Calculated properties

compound & system & functional & remark & result \\
\hline
Mn3 cluster on H-terminated Si(111) (one H per top Si atom) & minimum-energy geometry found, adsorbate–surface reaction allowed & PBEsol & the same calculation in r2SCAN+rVV10 missed its lab check; an atom lies within the surface; includes the cost of raising sunken adatoms to the surface; it reacts with the surface, and a lower structure may well be missing; its magnetic state differs between methods & per-atom dissociation energy of the supported cluster into isolated adatoms -0.18 eV \\
2-atom silver cluster on the (111) surface of rhodium & lowest-energy structure found, unreacted with the surface & RPBE & the same calculation in r2SCAN+rVV10 missed its lab check & per-atom dissociation energy of the supported cluster into isolated adatoms 0.05 eV; energy cost of splitting off one atom as an isolated adatom 0.09 eV; ΔE per atom relative to bulk metal 0.00 eV; average binding energy per atom of the supported cluster, free-atom reference (positive = bound) 2.01 eV \\